DFT results

Within DFT-LDA, Li2Rb2GeO4 (C2/m) (remark: doubtful: it includes the strain energy of another functional's geometry) is found to have a ΔH_f of -1.95 eV atom⁻¹.

MoTiS2Te2 (P3m1) was studied in r2SCAN+D3(BJ) (remark: doubtful: the gap is so narrow that the bands may be crossed or inverted), where its computed E_gap equals 0.03 eV.

ScZrW4 (F-43m) was studied in HSE, where its density of states N(E) averaged over approximately E_F ± 0.2 eV equals 0.576 states/eV per atom, its Voigt–Reuss–Hill shear modulus equals 82.86 GPa, its Young's modulus E in the Hill approximation equals 220.2 GPa, its c11 equals 301.7 GPa, its c12 equals 170.2 GPa and its c44 equals 96.73 GPa.

Within HSE, NaBrF2 (P63/mmc) (same cell size and shape as NaClF2) is found to have a computed E_gap of 3.13 eV.